First-principles data

1. β-Ga2O3 (space group C2/m), C on O's site next to Ge on Ga's site, in its lowest form at each charge: DFT-HSE06 (remark: not checked against measurements) P_min (q = +1, EF at VBM), lowest principal value of the elastic dipole tensor Pij (P > 0 for expansion) -7.9 eV, P2 (principal elastic dipole components ordered P1 ≤ P2 ≤ P3, positive = expansive), q = +1, EF = E_VBM 8.5 eV, highest principal component of the elastic dipole tensor, P_max (charge state +1, Fermi level at the valence band maximum, positive for expansion of the host) 9.6 eV
2. diamond-cubic Ge, arsenic–antimony defect pair (As_Ge–Sb_Ge), energetically preferred configuration in each charge state: DFT-r2SCAN minimum principal component of the elastic dipole tensor for q = 0 (positive = expansive) 4.6 eV, intermediate principal elastic dipole component, charge 0 (sign convention: positive = expansive) 4.6 eV, maximum eigenvalue of the elastic dipole tensor Pij for q = 0 (positive = expansive) 10.6 eV
3. rhombohedral AlLaO₃, antimony-for-aluminum substitution, energetically preferred configuration in each charge state: DFT-r2SCAN (remark: rough, as the host's stress is far from linear; not checked against measurements) minimum principal component of the elastic dipole tensor for q = 0 (positive = expansive) 14.9 eV, intermediate principal elastic dipole component, charge 0 (sign convention: positive = expansive) 36.2 eV, maximum eigenvalue of the elastic dipole tensor Pij for q = 0 (positive = expansive) 36.2 eV
4. cubic Sc2O3 (space group Ia-3), Mg on Sc's site next to Mg on Sc's site, in its lowest form at each charge: DFT-HSE06 (remark: the pair may not be bound; not checked against measurements) P_min (q = -2, EF at VBM), lowest principal value of the elastic dipole tensor Pij (P > 0 for expansion) -1.2 eV, P2 (principal elastic dipole components ordered P1 ≤ P2 ≤ P3, positive = expansive), q = -2, EF = E_VBM -0.5 eV, highest principal component of the elastic dipole tensor, P_max (charge state -2, Fermi level at the valence band maximum, positive for expansion of the host) 0.3 eV
5. HfZrO4 (space group Pc), C on O's site next to Ti on Hf's site, an ordered alloy, in its lowest form at each charge: DFT-HSE06 (remark: not checked against measurements) P_min (q = -2, EF at VBM), lowest principal value of the elastic dipole tensor Pij (P > 0 for expansion) 0.1 eV, P2 (principal elastic dipole components ordered P1 ≤ P2 ≤ P3, positive = expansive), q = -2, EF = E_VBM 7.0 eV, highest principal component of the elastic dipole tensor, P_max (charge state -2, Fermi level at the valence band maximum, positive for expansion of the host) 10.6 eV
6. 4H-CSi (space group P6₃mc, No. 186), boron–beryllium defect pair (B_Si–Be_Si), energetically preferred configuration in each charge state: DFT-HSE06 (remark: the pair may not be bound; not checked against measurements) P_min (q = -2, EF at VBM), lowest principal value of the elastic dipole tensor Pij (P > 0 for expansion) -12.3 eV, P2 (principal elastic dipole components ordered P1 ≤ P2 ≤ P3, positive = expansive), q = -2, EF = E_VBM -10.5 eV, highest principal component of the elastic dipole tensor, P_max (charge state -2, Fermi level at the valence band maximum, positive for expansion of the host) -3.2 eV
7. zinc-blende AsGa, oxygen–silicon defect pair (O_As–Si_Ga), energetically preferred configuration in each charge state: DD-r2SCAN minimum principal component of the elastic dipole tensor for q = 0 (positive = expansive) -16.6 eV, intermediate principal elastic dipole component, charge 0 (sign convention: positive = expansive) -13.5 eV, maximum eigenvalue of the elastic dipole tensor Pij for q = 0 (positive = expansive) 0.1 eV
8. c-Si, tellurium–hydrogen defect pair (Te_Si–Hᵢ), energetically preferred configuration in each charge state: DD-r2SCAN P_min (q = +1, EF at VBM), lowest principal value of the elastic dipole tensor Pij (P > 0 for expansion) 8.9 eV, P2 (principal elastic dipole components ordered P1 ≤ P2 ≤ P3, positive = expansive), q = +1, EF = E_VBM 8.9 eV, highest principal component of the elastic dipole tensor, P_max (charge state +1, Fermi level at the valence band maximum, positive for expansion of the host) 12.2 eV
9. wurtzite GaN (space group P63mc), As on N's site next to Mn on Ga's site, in its lowest form at each charge: DFT-r2SCAN (remark: not checked against measurements) minimum principal component of the elastic dipole tensor for q = 0 (positive = expansive) 12.6 eV, intermediate principal elastic dipole component, charge 0 (sign convention: positive = expansive) 24.5 eV, maximum eigenvalue of the elastic dipole tensor Pij for q = 0 (positive = expansive) 24.5 eV
10. cubic AlAs, tin–vacancy defect pair (Sn_Al–Va_Al), ground-state configuration along the migration path: DFT-PBEsol (remark: a rival form or path lies close; not checked against measurements) P_min (q = -2, EF at VBM), lowest principal value of the elastic dipole tensor Pij (P > 0 for expansion) -4.8 eV, P2 (principal elastic dipole components ordered P1 ≤ P2 ≤ P3, positive = expansive), q = -2, EF = E_VBM -3.5 eV, highest principal component of the elastic dipole tensor, P_max (charge state -2, Fermi level at the valence band maximum, positive for expansion of the host) -3.0 eV
11. cubic BN, interstitial arsenic atom, ground-state configuration along the migration path: DFT-HSE06 (remark: a rival form or path lies close; not checked against measurements) P_min (q = -1, EF at VBM), lowest principal value of the elastic dipole tensor Pij (P > 0 for expansion) 46.8 eV, P2 (principal elastic dipole components ordered P1 ≤ P2 ≤ P3, positive = expansive), q = -1, EF = E_VBM 51.8 eV, highest principal component of the elastic dipole tensor, P_max (charge state -1, Fermi level at the valence band maximum, positive for expansion of the host) 82.8 eV
12. CaF2 (space group Fm-3m), La on Ca's site next to a vacancy of Ca, in its lowest form at each charge: HSEsol (remark: the supercell may bias an open shell's anisotropy; not checked against measurements) minimum principal component of the elastic dipole tensor for q = 0 (positive = expansive) 6.4 eV, intermediate principal elastic dipole component, charge 0 (sign convention: positive = expansive) 8.9 eV, maximum eigenvalue of the elastic dipole tensor Pij for q = 0 (positive = expansive) 10.6 eV
13. cubic diamond (C), tellurium-vacancy complex (Te_C–Va_C), ground-state configuration along the migration path: DFT-PBEsol (remark: depends on the cell's size; the same calculation in r2SCAN missed its lab check) minimum principal component of the elastic dipole tensor for q = 0 (positive = expansive) -4.5 eV, intermediate principal elastic dipole component, charge 0 (sign convention: positive = expansive) 45.9 eV, maximum eigenvalue of the elastic dipole tensor Pij for q = 0 (positive = expansive) 45.9 eV
14. zinc-blende GaP (space group F-43m, No. 216), interstitial boron atom, ground-state configuration along the migration path: DFT-HSE06 (remark: a rival form or path lies close; not checked against measurements) P_min (q = -1, EF at VBM), lowest principal value of the elastic dipole tensor Pij (P > 0 for expansion) -2.4 eV, P2 (principal elastic dipole components ordered P1 ≤ P2 ≤ P3, positive = expansive), q = -1, EF = E_VBM 1.2 eV, highest principal component of the elastic dipole tensor, P_max (charge state -1, Fermi level at the valence band maximum, positive for expansion of the host) 18.4 eV
15. alpha-Al₂O₃, interstitial iridium atom, energetically preferred configuration in each charge state: DD-r2SCAN (remark: not checked against measurements) P_min (q = +1, EF at VBM), lowest principal value of the elastic dipole tensor Pij (P > 0 for expansion) 20.5 eV, P2 (principal elastic dipole components ordered P1 ≤ P2 ≤ P3, positive = expansive), q = +1, EF = E_VBM 26.9 eV, highest principal component of the elastic dipole tensor, P_max (charge state +1, Fermi level at the valence band maximum, positive for expansion of the host) 53.3 eV
16. m-HfO₂, silicon–yttrium defect pair (Si_Hf–Y_Hf), energetically preferred configuration in each charge state: DFT-HSE06 (remark: not checked against measurements) P_min (q = -1, EF at VBM), lowest principal value of the elastic dipole tensor Pij (P > 0 for expansion) 6.5 eV, P2 (principal elastic dipole components ordered P1 ≤ P2 ≤ P3, positive = expansive), q = -1, EF = E_VBM 10.5 eV, highest principal component of the elastic dipole tensor, P_max (charge state -1, Fermi level at the valence band maximum, positive for expansion of the host) 18.7 eV
17. quartz (O₂Si) (space group P3₂21, No. 154), arsenic–gallium defect pair (As_Si–Ga_Si), energetically preferred configuration in each charge state: HSEsol (remark: the pair may not be bound; not checked against measurements) P_min (q = -2, EF at VBM), lowest principal value of the elastic dipole tensor Pij (P > 0 for expansion) -1.6 eV, P2 (principal elastic dipole components ordered P1 ≤ P2 ≤ P3, positive = expansive), q = -2, EF = E_VBM 3.0 eV, highest principal component of the elastic dipole tensor, P_max (charge state -2, Fermi level at the valence band maximum, positive for expansion of the host) 13.7 eV
18. zinc-blende InP, interstitial antimony atom, ground-state configuration along the migration path: DFT-r2SCAN (remark: a rival form or path lies close; this method missed its lab check) P_min (q = +1, EF at VBM), lowest principal value of the elastic dipole tensor Pij (P > 0 for expansion) 9.2 eV, P2 (principal elastic dipole components ordered P1 ≤ P2 ≤ P3, positive = expansive), q = +1, EF = E_VBM 15.9 eV, highest principal component of the elastic dipole tensor, P_max (charge state +1, Fermi level at the valence band maximum, positive for expansion of the host) 23.4 eV
19. cubic In₂O₃, zinc–fluorine defect pair (Zn_In–Fᵢ), energetically preferred configuration in each charge state: DFT-r2SCAN (remark: the supercell may bias an open shell's anisotropy; not checked against measurements) P_min (q = -1, EF at VBM), lowest principal value of the elastic dipole tensor Pij (P > 0 for expansion) -0.5 eV, P2 (principal elastic dipole components ordered P1 ≤ P2 ≤ P3, positive = expansive), q = -1, EF = E_VBM 2.1 eV, highest principal component of the elastic dipole tensor, P_max (charge state -1, Fermi level at the valence band maximum, positive for expansion of the host) 7.3 eV
20. hcp Co (space group P63/mmc), In on Co's site next to a vacancy of Co, in the lowest form on its migration path: DFT-PBEsol (remark: a rival form or path lies close; the same calculation in RPBE missed its lab check) lowest principal elastic dipole moment (positive sign: defect expands the lattice) 3.7 eV, intermediate principal elastic dipole component (sign convention: positive = expansive) 6.4 eV, P1 (elastic dipole principal values ordered P1 ≥ P2 ≥ P3, positive for dilatation of the crystal) 10.3 eV
21. hexagonal La2O3 (space group P-3m1), Ge on La's site next to Y on La's site, in its lowest form at each charge: DFT-r2SCAN (remark: not checked against measurements) P_min (q = +1, EF at VBM), lowest principal value of the elastic dipole tensor Pij (P > 0 for expansion) -17.0 eV, P2 (principal elastic dipole components ordered P1 ≤ P2 ≤ P3, positive = expansive), q = +1, EF = E_VBM -14.6 eV, highest principal component of the elastic dipole tensor, P_max (charge state +1, Fermi level at the valence band maximum, positive for expansion of the host) 2.8 eV
22. cubic AsB (space group F-43m, No. 216), interstitial manganese atom, ground-state configuration along the migration path: DFT-HSE06 (remark: not checked against measurements) P_min (q = +1, EF at VBM), lowest principal value of the elastic dipole tensor Pij (P > 0 for expansion) 10.8 eV, P2 (principal elastic dipole components ordered P1 ≤ P2 ≤ P3, positive = expansive), q = +1, EF = E_VBM 13.2 eV, highest principal component of the elastic dipole tensor, P_max (charge state +1, Fermi level at the valence band maximum, positive for expansion of the host) 13.2 eV
23. rock-salt MgO, lithium–scandium defect pair (Li_Mg–Sc_Mg), energetically preferred configuration in each charge state: DFT-HSE06 (remark: not checked against measurements) minimum principal component of the elastic dipole tensor for q = 0 (positive = expansive) 2.8 eV, intermediate principal elastic dipole component, charge 0 (sign convention: positive = expansive) 3.2 eV, maximum eigenvalue of the elastic dipole tensor Pij for q = 0 (positive = expansive) 3.4 eV
24. CuAu-I ordered As₂GaIn, sulfur–vacancy defect pair (S_As–Va_Ga), atomically ordered alloy, global-minimum geometry for each charge state q: DD-r2SCAN (remark: not checked against measurements) P_min (q = -2, EF at VBM), lowest principal value of the elastic dipole tensor Pij (P > 0 for expansion) -8.3 eV, P2 (principal elastic dipole components ordered P1 ≤ P2 ≤ P3, positive = expansive), q = -2, EF = E_VBM -6.1 eV, highest principal component of the elastic dipole tensor, P_max (charge state -2, Fermi level at the valence band maximum, positive for expansion of the host) -4.2 eV